Computed values

An O atom (bonded to 1 In, 1 Ga and 1 Zn; 3.94 Å from the defect) at interstitial H (charge +1; as a hydroxyl; nearest metals Ga at 2.3 Å, Zn at 2.5 Å, In at 2.6 Å, Ga at 2.8 Å and Zn at 3.4 Å) in amorphous InGaZnO4 of low density (5.24 g/cm³) was studied in HSE06 on r2SCAN geometries (remark: such values missed their lab check; a learned potential made the glass; includes a lasting rearrangement of the glass), where its quadrupole coupling C_Q of ¹⁷O equals 5.47 MHz.